{"compound": "adsorbed HfBr4 on TMS-capped α-cristobalite SiO2(101), 2.4 O-TMS/nm² and 2.4 OH/nm²", "system": "coverage 0.61 per nm², intact", "method": "r²SCAN+rVV10", "remark": "not checked against measurements; distant slab atoms move, so it may depend on the cell's size; one of several forms of this termination", "adsorption energy (negative if bound) [eV]": -0.86}